Calculations on an O atom (bonded to 4 Zn; 3.51 Å from the defect) at an O vacancy holding one H (charge +1; as H on metal; the missing O was bonded to 2 Ga and 2 Zn; nearest metals Ga at 1.8 Å, Ga at 2.3 Å, Zn at 2.3 Å, Zn at 2.5 Å and Zn at 3.2 Å) in amorphous InGaZnO_x (In/Ga/Zn molar ratio 1/3/6) with LAK on r2SCAN geometries (remark: such values missed their lab check; a learned potential made the glass) yield a C_Q (e²qQ/h) of ¹⁷O of -1.90 MHz.